DFT results

LiGaAl in No. 194 was studied in r2SCAN meta-GGA, where its electronic density of states near the Fermi level (within about 0.2 eV) equals 0.220 states/eV per atom.

TiIrCoAl in P4mm was studied in GGA-PBE, where its electronic density of states near the Fermi level (within about 0.2 eV) equals 0.579 states/eV per atom, its Fermi velocity averaged over the Fermi surface equals 2.692 10⁵ m/s and its maximum spin magnetic moment on a single atom equals 0.934 μB.